Computed values

1. tetragonal Rb$_2$NiO$_2$ [I4/mmm]: r2SCAN shear modulus G 13 GPa, elastic modulus (E) 34 GPa